Compound	Space group	Case	Method	Remark	Result
GaCl2(AsH3)⁻ formation by electron attachment to gas-phase GaCl3(AsH3) with loss of a neutral chlorine atom	-	-	r2SCAN-D4//ωB97X-D3(BJ)	not checked against measurements	thermochemical threshold energy at 0 K 1.54 eV
3C-SiC	F-43m, No. 216	C-site Li (Li_C), charge +3, Li relaxed off the site, like an interstitial beside a vacancy, no free-carrier scattering	r2SCAN + T-matrix and Boltzmann transport	this method missed its lab check on dopants that give free carriers; the defect's scattering is probably a little low; may not be converged in the phonon mesh	lattice thermal conductivity at 300 K (1e17 defects/cm³) 503 W/(m K); lattice thermal conductivity at 300 K (1e18 defects/cm³) 486 W/(m K); lattice thermal conductivity at 300 K (1e19 defects/cm³) 391 W/(m K); lattice thermal conductivity at 300 K (1e20 defects/cm³) 217 W/(m K)
amorphous In-Zn oxide (In:Zn = 1:3)	-	Zn atom (bonded to 4 O; to 5 O without the defect; 2.41 Å from the defect) at an O vacancy holding two H (charge +2; as one H on metal and a hydroxyl; the missing O was bonded to 1 In and 3 Zn; nearest metals Zn at 2.0 Å, Zn at 2.3 Å, Zn at 2.4 Å, In at 2.4 Å and Zn at 3.2 Å)	LAK on r2SCAN geometries	such values missed their lab check; a learned potential made the glass	quadrupole coupling C_Q of ⁶⁷Zn -25.5 MHz
CHC(CF3)O* dissociation to CC(CF3)O* + H* at the (0001) surface of ruthenium	-	-	harmonic transition-state theory on rev-vdW-DF2	this method missed its lab check on barriers	log10 of the forward rate constant in s⁻¹ (200 °C) 9.3; log10 of the forward rate constant in s⁻¹ (300 °C) 10.0; log10 of the forward rate constant in s⁻¹ (400 °C) 10.5; log10 of the backward rate constant in s⁻¹ (300 °C, per site at unit coverages) 7.8
intermediate in the aqueous cleavage of the Ge-N bond of Ge(OH)3-NHGeH3 (a cluster model of germanium oxynitride) by HF with H3O⁺	-	3 further explicit waters, etchant at 1 mol/L, its parts already together, associative path; at this point: adduct	B3LYP-D4/C-PCM	-	Ge-N distance (bond to the leaving group) 2.004 Å; Ge-F distance (new bond) 1.880 Å; angle between the new bond and the bond to the leaving group 178 degrees
a-In–Ga–Zn–O with cation ratio In:Ga:Zn = 2:1:1	-	In atom (neighbours O at 2.07, 2.09, 2.15, 2.25, 2.40 and 2.47 Å; nearest metal Zn at 3.03 Å; 4.48 Å from the defect) at an O vacancy (charge +1; the missing O was bonded to 3 In and 1 Zn; nearest metals In at 1.4 Å, In at 2.5 Å, In at 2.6 Å, Zn at 2.6 Å and Zn at 3.6 Å)	DFT (r2SCAN)	not checked against measurements; a learned potential made the glass; it may ionize in a larger cell; this method's Ga and In couplings were 30 to 70% too small in two measured radicals; the isotropic part lacks core polarization; this form is never the stable one in HSE06	isotropic ¹¹⁵In hyperfine coupling 178 MHz; principal ¹¹⁵In hyperfine value (smallest in size) 174 MHz; principal ¹¹⁵In hyperfine value (middle in size) 175 MHz; principal ¹¹⁵In hyperfine value (largest in size) 186 MHz
B-Ta2O5	C2/c	interstitial H	DFT (r2SCAN)	-	distance from the H atom to its nearest neighbour, O (charge 0) 0.98 Å; distance from the H atom to its nearest neighbour, Ta (charge -1) 1.82 Å
formation of CH3Si(CH3)2SiH3 from SiH(CH3)3 and SiH2 via gas-phase insertion	-	-	PBE0-D3(BJ)//ωB97X-D3(BJ)	the same calculation in ωB97M-V missed its lab check on activation energies; a lower saddle may exist	activation enthalpy at 298 K (from separated reactants, singlet path) -88.9 kJ/mol